DFT results

DFT (LDA) gives the (100) surface of CsAlCl4 (caesium tetrachloroaluminate) (Pnma, orthorhombic) (11.6 Å film) a theoretical minimum vertical band gap of 4.958 eV.